First-principles data

Formula; Symmetry; Functional; Ratio of absorption cross-section to particle volume for a small sphere suspended in water at wavelengths of 400 to 700 nm [μm²/μm³]; Ratio of absorption cross-section to particle volume for a small sphere suspended in water at wavelengths of 700 to 1350 nm [μm²/μm³]
AgO; P4_2/mmc, tetragonal; r²SCAN; 9.9; 27
BaZnAsO; P-3m1, trigonal; r²SCAN; 4.6; 0.73
Ba3Ga2Si2; Immm, orthorhombic; r²SCAN; 12; 4.7
Ni2AuSi4; R-3m, rhombohedral; r²SCAN; 11; 6.2
RhSnTe4; C2/m; r2SCAN+rVV10; 11; 4.4
YAl4; Imma, orthorhombic; r²SCAN; 8.9; 3.1
NiIr2Pd; R-3m, rhombohedral; r²SCAN; 10; 1.7
Ca2Ru2SnSi; P4mm; r²SCAN; 16; 5.9